DD-RSH-CAM run on AlN (aluminum nitride) (space group P42/mnm, #136), external pressure of 12 GPa finished: calculated VBM–CBM gap = 6.5 eV; vs measured: AlN (phase not stated) at ambient pressure: band gap = 6.2 eV (extrapolated to 0 K, Varshni fit)
PET-MAD-S 1.6 (machine-learned potential) run on Ca3Hf3Sb2P4 (space group P-1) finished: V/N = 23 Å³ per atom
r2SCAN meta-GGA run on LiAg3I4 (space group I-42m, #121), (001) plane strained biaxially by +3%, remaining dimensions unchanged finished: E(ε) − E(0) = 8.939 meV per atom, avg. in-plane stress (+ = tension) = 1.280 GPa
HSE06 hybrid DFT run on Cr2InB2 (space group Cmmm, #65) (remark: without LO-TO splitting) finished: highest Γ-point phonon frequency = 888 cm⁻¹
DFT (PBEsol) run on ScRhPdCd (space group F-43m, #216) finished: N(E) within ~0.2 eV of E_F = 0.548 states/eV per atom, average v_F = 3.823 10⁵ m/s
r2SCAN meta-GGA run on Al4As3Sb (space group Amm2) finished: ρ = 3.857 g/cm³, average nearest-neighbour interatomic distance = 2.486 Å, lattice parameter along the a axis = 4.109 Å, unit-cell parameter b = 8.217 Å, c-axis lattice parameter = 11.59 Å, mean Al-site bond distance (CN = 4) = 2.515 Å
DFT (PBEsol) run on PbH4O2BrCl (space group Cm) finished: V/N = 19 Å³ per atom
r2SCAN meta-GGA run on HfZr2TiO8 (space group I-42m, #121), under biaxial strain of +1% in the (001) plane finished: E(ε) − E(0) = 3.552 meV per atom, avg. in-plane stress (+ = tension) = 5.091 GPa